{"compound": "first intermediate in the aqueous cleavage of the Si-O bond of SiF3-OSi(OH)3 (a cluster model of SiO2) by HF with H3O⁺", "system": "3 further explicit waters, etchant at 1 mol/L, its parts already together, associative path; at this point: adduct", "method": "B3LYP-D4/C-PCM", "length of the Si–O bond to the leaving group [angstrom]": 1.635}